Calculated properties

| compound | symmetry | case | theory | remark | result |
|---|---|---|---|---|---|
| 4H-silicon carbide | - | B interstitial defect, 4H polytype, +1 charge state, defect concentration 1×10²⁰ cm⁻³, free-carrier scattering neglected | HSE06 (partly with r2SCAN force constants) + T-matrix and Boltzmann transport | the same calculation in r2SCAN missed its lab check on dopants that give free carriers; the defect's scattering is probably a little low; from a small supercell, whose images affect the defect strongly | mean phonon-defect scattering rate from the force-constant change alone (2 THz) 0.062 ns⁻¹; mean phonon-defect scattering rate from the force-constant change alone (3 THz) 0.40 ns⁻¹; mean phonon-defect scattering rate from the force-constant change alone (4 THz) 1.9 ns⁻¹; mean phonon-defect scattering rate from the force-constant change alone (6 THz) 55 ns⁻¹; mean phonon-defect scattering rate from the force-constant change alone (8 THz) 96 ns⁻¹; mean phonon-defect scattering rate from the force-constant change alone (12 THz) 83 ns⁻¹ |
| AlN (aluminum nitride) | - | Ca-on-Al substitution, net charge -1 per defect, number density 1 x 10^20/cm^3, scattering by free charge carriers excluded | r2SCAN + T-matrix and Boltzmann transport | this method missed its lab check on dopants that give free carriers; the defect's scattering is probably a little low | mean phonon-defect scattering rate from the force-constant change alone (2 THz) 0.68 ns⁻¹; mean phonon-defect scattering rate from the force-constant change alone (3 THz) 4.6 ns⁻¹; mean phonon-defect scattering rate from the force-constant change alone (4 THz) 27 ns⁻¹; mean phonon-defect scattering rate from the force-constant change alone (6 THz) 200 ns⁻¹; mean phonon-defect scattering rate from the force-constant change alone (8 THz) 90 ns⁻¹; mean phonon-defect scattering rate from the force-constant change alone (12 THz) 40 ns⁻¹ |
| beta-Si3N4 | P63/m | C on N's site, 2c (on the threefold axis) N site, charge -1, no free-carrier scattering, 1e20 defects/cm³ | HSE06 (partly with r2SCAN force constants) + T-matrix and Boltzmann transport | the same calculation in r2SCAN missed its lab check on dopants that give free carriers; the defect's scattering is probably a little low; the change in the bonds probably reaches beyond the atoms calculated; this method makes the pure crystal's conductivity far too high | mean phonon-defect scattering rate from the force-constant change alone (2 THz) 0.096 ns⁻¹; mean phonon-defect scattering rate from the force-constant change alone (3 THz) 0.72 ns⁻¹; mean phonon-defect scattering rate from the force-constant change alone (4 THz) 1.9 ns⁻¹; mean phonon-defect scattering rate from the force-constant change alone (6 THz) 20 ns⁻¹; mean phonon-defect scattering rate from the force-constant change alone (8 THz) 32 ns⁻¹; mean phonon-defect scattering rate from the force-constant change alone (12 THz) 29 ns⁻¹ |
| Si (silicon) | - | substitutional Zr impurity, 1 x 10^20 uncharged defects per cm³, zirconium relaxed away from the ideal site | HSE06 (partly with r2SCAN force constants) + T-matrix and Boltzmann transport | the same calculation in r2SCAN missed its lab check; from a small supercell, whose images affect the defect strongly | mean phonon-defect scattering rate from the force-constant change alone (1 THz) 0.23 ns⁻¹; mean phonon-defect scattering rate from the force-constant change alone (1.5 THz) 1.3 ns⁻¹; mean phonon-defect scattering rate from the force-constant change alone (2 THz) 4.9 ns⁻¹; mean phonon-defect scattering rate from the force-constant change alone (3 THz) 71 ns⁻¹; mean phonon-defect scattering rate from the force-constant change alone (4 THz) 200 ns⁻¹; mean phonon-defect scattering rate from the force-constant change alone (6 THz) 130 ns⁻¹ |
| c-boron nitride | - | F-on-N substitution, net charge +2 per defect, number density 1 x 10^20/cm^3, scattering by free charge carriers excluded | PBEsol (partly with r2SCAN force constants) + T-matrix and Boltzmann transport | the same calculation in r2SCAN missed its lab check on dopants that give free carriers; the defect's scattering is probably a little low | mean phonon-defect scattering rate from the force-constant change alone (3 THz) 0.45 ns⁻¹; mean phonon-defect scattering rate from the force-constant change alone (4 THz) 1.8 ns⁻¹; mean phonon-defect scattering rate from the force-constant change alone (6 THz) 27 ns⁻¹; mean phonon-defect scattering rate from the force-constant change alone (8 THz) 360 ns⁻¹; mean phonon-defect scattering rate from the force-constant change alone (12 THz) 29 ns⁻¹; mean phonon-defect scattering rate from the force-constant change alone (16 THz) 83 ns⁻¹ |
| β-gallium oxide | - | Li interstitial defect, net charge +1 per defect, number density 1 x 10^20/cm^3, scattering by free charge carriers excluded | r2SCAN + T-matrix and Boltzmann transport | this method missed its lab check on dopants that give free carriers; the defect's scattering is probably a little low | mean phonon-defect scattering rate from the force-constant change alone (1.5 THz) 1.3 ns⁻¹; mean phonon-defect scattering rate from the force-constant change alone (2 THz) 7.8 ns⁻¹; mean phonon-defect scattering rate from the force-constant change alone (3 THz) 64 ns⁻¹; mean phonon-defect scattering rate from the force-constant change alone (4 THz) 58 ns⁻¹; mean phonon-defect scattering rate from the force-constant change alone (6 THz) 65 ns⁻¹ |
| α-alumina | R-3c, rhombohedral | Zr-on-Al substitution, net charge +1 per defect, number density 1 x 10^20/cm^3, scattering by free charge carriers excluded | HSE06 (partly with r2SCAN force constants) + T-matrix and Boltzmann transport | the same calculation in r2SCAN missed its lab check on dopants that give free carriers; the defect's scattering is probably a little low | mean phonon-defect scattering rate from the force-constant change alone (2 THz) 0.47 ns⁻¹; mean phonon-defect scattering rate from the force-constant change alone (3 THz) 2.7 ns⁻¹; mean phonon-defect scattering rate from the force-constant change alone (4 THz) 11 ns⁻¹; mean phonon-defect scattering rate from the force-constant change alone (6 THz) 140 ns⁻¹; mean phonon-defect scattering rate from the force-constant change alone (8 THz) 120 ns⁻¹; mean phonon-defect scattering rate from the force-constant change alone (12 THz) 120 ns⁻¹ |
| zinc-blende GaP | F-43m | N on P's site, neutral, 1e20 defects/cm³ | PBEsol (partly with r2SCAN force constants) + T-matrix and Boltzmann transport | the same calculation in r2SCAN missed its lab check | mean phonon-defect scattering rate from the force-constant change alone (0.5 THz) 0.0015 ns⁻¹; mean phonon-defect scattering rate from the force-constant change alone (1 THz) 0.036 ns⁻¹; mean phonon-defect scattering rate from the force-constant change alone (1.5 THz) 0.35 ns⁻¹; mean phonon-defect scattering rate from the force-constant change alone (2 THz) 2.4 ns⁻¹; mean phonon-defect scattering rate from the force-constant change alone (3 THz) 47 ns⁻¹ |
| zinc-blende GeSi | F-43m | Mg on Ge's site, ordered model, charge -2, no free-carrier scattering, 1e20 defects/cm³ | HSE06 (partly with r2SCAN force constants) + T-matrix and Boltzmann transport | the same calculation in r2SCAN missed its lab check on dopants that give free carriers; the change in the bonds probably reaches beyond the atoms calculated; the real, disordered material conducts heat much less well | mean phonon-defect scattering rate from the force-constant change alone (0.5 THz) 0.027 ns⁻¹; mean phonon-defect scattering rate from the force-constant change alone (1 THz) 0.46 ns⁻¹; mean phonon-defect scattering rate from the force-constant change alone (1.5 THz) 3.2 ns⁻¹; mean phonon-defect scattering rate from the force-constant change alone (2 THz) 42 ns⁻¹; mean phonon-defect scattering rate from the force-constant change alone (3 THz) 120 ns⁻¹; mean phonon-defect scattering rate from the force-constant change alone (4 THz) 78 ns⁻¹ |
| cubic boron arsenide | F-43m, cubic | Li interstitial defect, net charge +1 per defect, number density 1 x 10^20/cm^3, scattering by free charge carriers excluded | HSE06 (partly with r2SCAN force constants) + T-matrix and Boltzmann transport | the same calculation in r2SCAN missed its lab check on dopants that give free carriers | mean phonon-defect scattering rate from the force-constant change alone (1.5 THz) 0.026 ns⁻¹; mean phonon-defect scattering rate from the force-constant change alone (2 THz) 0.090 ns⁻¹; mean phonon-defect scattering rate from the force-constant change alone (3 THz) 0.61 ns⁻¹; mean phonon-defect scattering rate from the force-constant change alone (4 THz) 4.0 ns⁻¹; mean phonon-defect scattering rate from the force-constant change alone (6 THz) 32 ns⁻¹; mean phonon-defect scattering rate from the force-constant change alone (8 THz) 28 ns⁻¹ |
| ZnO (zinc oxide) | - | P-on-O substitution, charge 0, 1 unpaired e⁻, defect conc. 1E20/cm³ | PBEsol (partly with r2SCAN force constants) + T-matrix and Boltzmann transport | the same calculation in r2SCAN missed its lab check; leaves out scattering by the defect's spin or reorientation; the change in the bonds probably reaches beyond the atoms calculated; sensitive to a small gap between the defect's levels | mean phonon-defect scattering rate from the force-constant change alone (1.5 THz) 16 ns⁻¹; mean phonon-defect scattering rate from the force-constant change alone (2 THz) 62 ns⁻¹; mean phonon-defect scattering rate from the force-constant change alone (3 THz) 57 ns⁻¹; mean phonon-defect scattering rate from the force-constant change alone (4 THz) 48 ns⁻¹ |
| GaAs (gallium arsenide) | - | Ge-on-Ga substitution, net charge +1 per defect, number density 1 x 10^20/cm^3, scattering by free charge carriers excluded | r2SCAN + T-matrix and Boltzmann transport | this method missed its lab check on dopants that give free carriers; the defect's scattering is probably a little low | mean phonon-defect scattering rate from the force-constant change alone (0.5 THz) 0.0010 ns⁻¹; mean phonon-defect scattering rate from the force-constant change alone (1 THz) 0.019 ns⁻¹; mean phonon-defect scattering rate from the force-constant change alone (1.5 THz) 0.17 ns⁻¹; mean phonon-defect scattering rate from the force-constant change alone (2 THz) 2.4 ns⁻¹; mean phonon-defect scattering rate from the force-constant change alone (3 THz) 6.3 ns⁻¹; mean phonon-defect scattering rate from the force-constant change alone (4 THz) 0.73 ns⁻¹ |
| InP (indium phosphide) | - | Ag-on-In substitution, net charge -2 per defect, number density 1 x 10^20/cm^3, scattering by free charge carriers excluded | r2SCAN + T-matrix and Boltzmann transport | this method missed its lab check on dopants that give free carriers; the defect's scattering is probably a little low; the change in the bonds probably reaches beyond the atoms calculated | mean phonon-defect scattering rate from the force-constant change alone (0.5 THz) 0.030 ns⁻¹; mean phonon-defect scattering rate from the force-constant change alone (1 THz) 0.91 ns⁻¹; mean phonon-defect scattering rate from the force-constant change alone (1.5 THz) 33 ns⁻¹; mean phonon-defect scattering rate from the force-constant change alone (2 THz) 46 ns⁻¹; mean phonon-defect scattering rate from the force-constant change alone (3 THz) 38 ns⁻¹ |
| c-boron phosphide | - | O-on-P substitution, defect charge -1, O in a relaxed off-site position, scattering by free carriers excluded, 1e20 defects per cm³ | PBEsol (partly with r2SCAN force constants) + T-matrix and Boltzmann transport | the same calculation in r2SCAN missed its lab check on dopants that give free carriers; from a small supercell, whose images affect the defect strongly | mean phonon-defect scattering rate from the force-constant change alone (1.5 THz) 0.29 ns⁻¹; mean phonon-defect scattering rate from the force-constant change alone (2 THz) 1.1 ns⁻¹; mean phonon-defect scattering rate from the force-constant change alone (3 THz) 13 ns⁻¹; mean phonon-defect scattering rate from the force-constant change alone (4 THz) 230 ns⁻¹; mean phonon-defect scattering rate from the force-constant change alone (6 THz) 110 ns⁻¹; mean phonon-defect scattering rate from the force-constant change alone (8 THz) 110 ns⁻¹ |
| cubic diamond (carbon) | - | substitutional Mn impurity, charge state +1, 2 unpaired electrons, free-carrier scattering neglected, defect concentration 1 × 10²⁰ cm⁻³ | PBEsol (partly with r2SCAN force constants) + T-matrix and Boltzmann transport | the same calculation in r2SCAN missed its lab check on dopants that give free carriers; leaves out scattering by the defect's spin or reorientation; from a small supercell, whose images affect the defect strongly | mean phonon-defect scattering rate from the force-constant change alone (4 THz) 0.54 ns⁻¹; mean phonon-defect scattering rate from the force-constant change alone (6 THz) 3.3 ns⁻¹; mean phonon-defect scattering rate from the force-constant change alone (8 THz) 15 ns⁻¹; mean phonon-defect scattering rate from the force-constant change alone (12 THz) 310 ns⁻¹; mean phonon-defect scattering rate from the force-constant change alone (16 THz) 160 ns⁻¹; mean phonon-defect scattering rate from the force-constant change alone (24 THz) 100 ns⁻¹ |
| AlAs (aluminum arsenide) | - | Fe-on-Al substitution, 1×10^20 uncharged defects per cm³, each with 5 unpaired electrons | HSE06 (partly with r2SCAN force constants) + T-matrix and Boltzmann transport | the same calculation in r2SCAN missed its lab check; leaves out scattering by the defect's spin or reorientation | mean phonon-defect scattering rate from the force-constant change alone (0.5 THz) 0.013 ns⁻¹; mean phonon-defect scattering rate from the force-constant change alone (1 THz) 0.22 ns⁻¹; mean phonon-defect scattering rate from the force-constant change alone (1.5 THz) 1.2 ns⁻¹; mean phonon-defect scattering rate from the force-constant change alone (2 THz) 5.0 ns⁻¹; mean phonon-defect scattering rate from the force-constant change alone (3 THz) 21 ns⁻¹; mean phonon-defect scattering rate from the force-constant change alone (4 THz) 26 ns⁻¹ |
| rutile SnO2 | P42/mnm | F on O's site, charge +1, no free-carrier scattering, 1e20 defects/cm³ | PBEsol (partly with r2SCAN force constants) + T-matrix and Boltzmann transport | the same calculation in r2SCAN missed its lab check on dopants that give free carriers; the defect's scattering is probably a little low | mean phonon-defect scattering rate from the force-constant change alone (1.5 THz) 0.24 ns⁻¹; mean phonon-defect scattering rate from the force-constant change alone (2 THz) 1.1 ns⁻¹; mean phonon-defect scattering rate from the force-constant change alone (3 THz) 16 ns⁻¹; mean phonon-defect scattering rate from the force-constant change alone (4 THz) 11 ns⁻¹; mean phonon-defect scattering rate from the force-constant change alone (6 THz) 31 ns⁻¹; mean phonon-defect scattering rate from the force-constant change alone (8 THz) 29 ns⁻¹ |
| MgO | Fm-3m | As on O's site, charge -1, no free-carrier scattering, 1e20 defects/cm³ | PBEsol (partly with r2SCAN force constants) + T-matrix and Boltzmann transport | the same calculation in r2SCAN missed its lab check on dopants that give free carriers; the defect's scattering is probably a little low | mean phonon-defect scattering rate from the force-constant change alone (2 THz) 0.49 ns⁻¹; mean phonon-defect scattering rate from the force-constant change alone (3 THz) 3.7 ns⁻¹; mean phonon-defect scattering rate from the force-constant change alone (4 THz) 25 ns⁻¹; mean phonon-defect scattering rate from the force-constant change alone (6 THz) 410 ns⁻¹; mean phonon-defect scattering rate from the force-constant change alone (8 THz) 170 ns⁻¹; mean phonon-defect scattering rate from the force-constant change alone (12 THz) 280 ns⁻¹ |
| Ge (germanium) | - | Na interstitial defect, net charge +1 per defect, number density 1 x 10^20/cm^3, scattering by free charge carriers excluded | HSE06 (partly with r2SCAN force constants) + T-matrix and Boltzmann transport | the same calculation in r2SCAN missed its lab check on dopants that give free carriers | mean phonon-defect scattering rate from the force-constant change alone (0.5 THz) 0.0051 ns⁻¹; mean phonon-defect scattering rate from the force-constant change alone (1 THz) 0.099 ns⁻¹; mean phonon-defect scattering rate from the force-constant change alone (1.5 THz) 0.72 ns⁻¹; mean phonon-defect scattering rate from the force-constant change alone (2 THz) 13 ns⁻¹; mean phonon-defect scattering rate from the force-constant change alone (3 THz) 67 ns⁻¹; mean phonon-defect scattering rate from the force-constant change alone (4 THz) 50 ns⁻¹ |
| GaN (gallium nitride) | - | Mn-on-Ga substitution, charge state -1, 5 unpaired electrons, free-carrier scattering neglected, defect concentration 1 × 10²⁰ cm⁻³ | r2SCAN + T-matrix and Boltzmann transport | this method missed its lab check on dopants that give free carriers; the defect's scattering is probably a little low; leaves out scattering by the defect's spin or reorientation | mean phonon-defect scattering rate from the force-constant change alone (1 THz) 0.042 ns⁻¹; mean phonon-defect scattering rate from the force-constant change alone (1.5 THz) 0.21 ns⁻¹; mean phonon-defect scattering rate from the force-constant change alone (2 THz) 0.72 ns⁻¹; mean phonon-defect scattering rate from the force-constant change alone (3 THz) 5.8 ns⁻¹; mean phonon-defect scattering rate from the force-constant change alone (4 THz) 58 ns⁻¹; mean phonon-defect scattering rate from the force-constant change alone (6 THz) 38 ns⁻¹ |
| monoclinic ZrO2 | P21/c | Ga on Zr's site, charge -1, no free-carrier scattering, 1e20 defects/cm³ | r2SCAN + T-matrix and Boltzmann transport | this method missed its lab check on dopants that give free carriers; the defect's scattering is probably a little low; the host's anharmonic force constants fit less well than usual | mean phonon-defect scattering rate from the force-constant change alone (1.5 THz) 2.0 ns⁻¹; mean phonon-defect scattering rate from the force-constant change alone (2 THz) 8.4 ns⁻¹; mean phonon-defect scattering rate from the force-constant change alone (3 THz) 91 ns⁻¹; mean phonon-defect scattering rate from the force-constant change alone (4 THz) 97 ns⁻¹; mean phonon-defect scattering rate from the force-constant change alone (6 THz) 84 ns⁻¹; mean phonon-defect scattering rate from the force-constant change alone (8 THz) 120 ns⁻¹ |
| ZnInGaO4 (indium gallium zinc oxide) | R3m, rhombohedral | Be-on-Zn substitution, ordered structure, neutral charge state, defect concentration 1×10²⁰ cm⁻³ | r2SCAN + T-matrix and Boltzmann transport | this method missed its lab check; the real, disordered material conducts heat much less well | mean phonon-defect scattering rate from the force-constant change alone (0.5 THz) 0.015 ns⁻¹; mean phonon-defect scattering rate from the force-constant change alone (1 THz) 0.16 ns⁻¹; mean phonon-defect scattering rate from the force-constant change alone (1.5 THz) 0.81 ns⁻¹; mean phonon-defect scattering rate from the force-constant change alone (2 THz) 1.9 ns⁻¹; mean phonon-defect scattering rate from the force-constant change alone (3 THz) 35 ns⁻¹; mean phonon-defect scattering rate from the force-constant change alone (4 THz) 39 ns⁻¹ |
| InAs (indium arsenide) | - | Sb-on-In substitution, net charge +2 per defect, number density 1 x 10^20/cm^3, scattering by free charge carriers excluded | HSE06 (partly with r2SCAN force constants) + T-matrix and Boltzmann transport | the same calculation in r2SCAN missed its lab check on dopants that give free carriers; the defect's scattering is probably a little low | mean phonon-defect scattering rate from the force-constant change alone (0.5 THz) 0.012 ns⁻¹; mean phonon-defect scattering rate from the force-constant change alone (1 THz) 0.33 ns⁻¹; mean phonon-defect scattering rate from the force-constant change alone (1.5 THz) 20 ns⁻¹; mean phonon-defect scattering rate from the force-constant change alone (2 THz) 40 ns⁻¹ |
| wurtzite beryllium oxide | P63mc, hexagonal | Mg-on-Be substitution, charge state 0, 1×10²⁰ defects per cm³ | r2SCAN + T-matrix and Boltzmann transport | this method missed its lab check | mean phonon-defect scattering rate from the force-constant change alone (3 THz) 0.62 ns⁻¹; mean phonon-defect scattering rate from the force-constant change alone (4 THz) 2.4 ns⁻¹; mean phonon-defect scattering rate from the force-constant change alone (6 THz) 22 ns⁻¹; mean phonon-defect scattering rate from the force-constant change alone (8 THz) 120 ns⁻¹; mean phonon-defect scattering rate from the force-constant change alone (12 THz) 65 ns⁻¹; mean phonon-defect scattering rate from the force-constant change alone (16 THz) 38 ns⁻¹ |